At the SevenNet-0 (machine-learned potential) level, LaAlSi (space group I41md) (-2.4% biaxial strain in the (001) plane) shows an energy difference ΔE with respect to the unstrained lattice of 8.965 meV per atom and an avg. in-plane stress (+ = tension) of -2.616 GPa.
According to DFT (PBEsol), GaAlN2 (space group Pm) (-0.75% biaxial strain in the (100) plane) has an energy difference ΔE with respect to the unstrained lattice of 1.871 meV per atom and an avg. in-plane stress (+ = tension) of -4.431 GPa.
At the PET-OMAD-S (machine-learned potential) level, ordered MgSn₀.₂₅Ge₀.₂₅Si₀.₅N₂ (space group P1) (+2.25% uniaxial strain along [100], other dimensions held) shows an energy difference ΔE with respect to the unstrained lattice of 4.535 meV per atom and a σ_uniaxial (tensile > 0) of 5.524 GPa.
At the TPSS level, InAu₇O₄ (space group C2/m) (+3% biaxial strain in the (100) plane) shows an energy difference ΔE with respect to the unstrained lattice of 1.696 meV per atom and an avg. in-plane stress (+ = tension) of 0.494 GPa.
According to DFT (PBE), zinc-blende ZnSe (space group F-43m) (+1.5% biaxial strain in the (001) plane) has an energy difference ΔE with respect to the unstrained lattice of 2.454 meV per atom and an avg. in-plane stress (+ = tension) of 0.979 GPa.
At the DFT (PBEsol) level, hexagonal diamond Si (space group P63/mmc) (+3% biaxial strain in the (0001) plane) shows an energy difference ΔE with respect to the unstrained lattice of 24.02 meV per atom and an avg. in-plane stress (+ = tension) of 6.115 GPa.
At the SevenNet-0+D3(BJ) (machine-learned potential) level, ordered Zr₀.₂₅Ti₀.₇₅O₂ (space group Cm) (+3% biaxial strain in the (010) plane, other dimensions held) shows an energy difference ΔE with respect to the unstrained lattice of 22.86 meV per atom and an avg. in-plane stress (+ = tension) of 9.059 GPa.
At the SevenNet-l3i5 (machine-learned potential) level, ordered Cd₀.₅Zn₀.₅Te (space group R3m) (+1.12% shear strain between [1-100] and [11-20]) shows an energy difference ΔE with respect to the unstrained lattice of 0.221 meV per atom and a shear stress component of 0.192 GPa.
According to PET-OMAD-S (machine-learned potential), Co₂Al₅ (space group C2/m) (+2.4% biaxial strain in the (100) plane, other dimensions held) has an energy difference ΔE with respect to the unstrained lattice of 14.43 meV per atom and an avg. in-plane stress (+ = tension) of 6.767 GPa.
According to PET-OMat-S (machine-learned potential), WAs₂ (space group C2/m) (+1.5% uniaxial strain along [100]) has an energy difference ΔE with respect to the unstrained lattice of 2.246 meV per atom and a σ_uniaxial (tensile > 0) of 2.757 GPa.
According to r2SCAN meta-GGA, alpha-cristobalite SiO2 (space group P41212) (+1.5% biaxial strain in the (001) plane) has an energy difference ΔE with respect to the unstrained lattice of 1.170 meV per atom and an avg. in-plane stress (+ = tension) of 0.843 GPa.
At the PET-OMat-S (machine-learned potential) level, Hf₃NbO₈ (space group Amm2) (-3% uniaxial strain along [010], other dimensions held) shows an energy difference ΔE with respect to the unstrained lattice of 11.40 meV per atom and a σ_uniaxial (tensile > 0) of -11.26 GPa.
According to rigid-ion Morse (force field), ilmenite-type ZnSnO3 (space group R-3) (+3% biaxial strain in the (0001) plane, other dimensions held) has an energy difference ΔE with respect to the unstrained lattice of 23.31 meV per atom and an avg. in-plane stress (+ = tension) of 10.26 GPa.
At the PET-OMat-S (machine-learned potential) level, Ga₂NP (space group P3m1) (-3% biaxial strain in the (0001) plane) shows an energy difference ΔE with respect to the unstrained lattice of 19.36 meV per atom and an avg. in-plane stress (+ = tension) of -6.486 GPa.
According to DFT-LDA, ordered In₀.₅Al₀.₅P₀.₅Sb₀.₅ (space group R3m) (+2% biaxial strain in the (0001) plane, other dimensions held) has an energy difference ΔE with respect to the unstrained lattice of 9.560 meV per atom and an avg. in-plane stress (+ = tension) of 2.765 GPa.
At the MACE-MPA-0 (machine-learned potential) level, CuGaAsCl (space group Cc) (+1.5% uniaxial strain along [010]) shows an energy difference ΔE with respect to the unstrained lattice of 0.403 meV per atom and a σ_uniaxial (tensile > 0) of 0.338 GPa.
According to PET-OMat-S (machine-learned potential), MnFeAs (space group P-62m) (-1.5% biaxial strain in the (10-10) plane) has an energy difference ΔE with respect to the unstrained lattice of 3.701 meV per atom and an avg. in-plane stress (+ = tension) of -3.092 GPa.
At the PET-OMAD-S (machine-learned potential) level, a sheet of GeBi2Te4 (+0.5% uniaxial strain in its plane, at right angles to a shortest lattice vector) shows an energy difference ΔE with respect to the unstrained lattice of 0.090 meV per atom and a uniaxial stress as force per unit width (positive for tension) of 0.253 N/m.
At the DFT (PBEsol) level, Si₂GeO₆ (space group C222) (+2% biaxial strain in the (010) plane, other dimensions held) shows an energy difference ΔE with respect to the unstrained lattice of 9.789 meV per atom and an avg. in-plane stress (+ = tension) of 5.448 GPa.
According to DFT (PBE), TaNbV2O10 (space group Amm2) (+3% biaxial strain in the (001) plane) has an energy difference ΔE with respect to the unstrained lattice of 13.94 meV per atom and an avg. in-plane stress (+ = tension) of 4.883 GPa.
According to MACE-MPA-0 (machine-learned potential), FeNiB (space group Amm2) (+1.5% uniaxial strain along [001], other dimensions held) has an energy difference ΔE with respect to the unstrained lattice of 2.596 meV per atom and a σ_uniaxial (tensile > 0) of 6.021 GPa.
At the PET-OMat-S (machine-learned potential) level, ZnGeO3 (space group C2/c) (+3.6% uniaxial strain along [001], other dimensions held) shows an energy difference ΔE with respect to the unstrained lattice of 7.027 meV per atom and a σ_uniaxial (tensile > 0) of 5.002 GPa.
At the GFN1-xTB (tight binding) level, ordered In₀.₇₅Ga₀.₁₂₅Al₀.₁₂₅N (space group Pm) (-0.5% biaxial strain in the (001) plane) shows an energy difference ΔE with respect to the unstrained lattice of 0.361 meV per atom and an avg. in-plane stress (+ = tension) of -0.721 GPa.
According to PBE+D2, B1 AlN (+1.6% biaxial strain in the (111) plane, other dimensions held) has an energy difference ΔE with respect to the unstrained lattice of 8.921 meV per atom and an avg. in-plane stress (+ = tension) of 10.55 GPa.
At the MACE-MPA-0+D3(BJ) (machine-learned potential) level, GaAl₆P₇ (space group Cm) (-2% biaxial strain in the (010) plane) shows an energy difference ΔE with respect to the unstrained lattice of 9.329 meV per atom and an avg. in-plane stress (+ = tension) of -3.713 GPa.
At the PBE+D3 level, ordered In₀.₂₅Ga₀.₇₅Sb (space group Pmm2) (+1.8% shear strain between [001] and [100]) shows an energy difference ΔE with respect to the unstrained lattice of 0.988 meV per atom and a shear stress component of 0.582 GPa.
At the MACE-MPA-0 (machine-learned potential) level, In₆AlAs₇ (space group Cm) (+1.6% uniaxial strain along [100]) shows an energy difference ΔE with respect to the unstrained lattice of 0.882 meV per atom and a σ_uniaxial (tensile > 0) of 0.624 GPa.
At the DFT (PBE) level, NbMoN₂ (space group P3̄m1) (+1.6% biaxial strain in the (0001) plane, other dimensions held) (remark: doubtful) shows an energy difference ΔE with respect to the unstrained lattice of 11.53 meV per atom.
At the MACE-MPA-0+D3(BJ) (machine-learned potential) level, Pb₃ZrTi₂O₉ (space group Pm) (+2.4% biaxial strain in the (001) plane) shows an energy difference ΔE with respect to the unstrained lattice of 8.746 meV per atom and an avg. in-plane stress (+ = tension) of 4.194 GPa.
According to DFT (PBEsol), NaTaN₂ (space group R3̄m) (+4.5% biaxial strain in the (0001) plane, other dimensions held) has an energy difference ΔE with respect to the unstrained lattice of 68.31 meV per atom and an avg. in-plane stress (+ = tension) of 18.84 GPa.
At the DFT (PBE) level, rhombohedral BaTiO₃ (space group R3m) (+0.8% biaxial strain in the (10-10) plane) shows an energy difference ΔE with respect to the unstrained lattice of 0.604 meV per atom and an avg. in-plane stress (+ = tension) of 1.026 GPa.
At the PET-OMat-S (machine-learned potential) level, Co₃GeSi₂ (space group Cmmm) (+2% biaxial strain in the (010) plane, other dimensions held) shows an energy difference ΔE with respect to the unstrained lattice of 10.45 meV per atom and an avg. in-plane stress (+ = tension) of 7.024 GPa.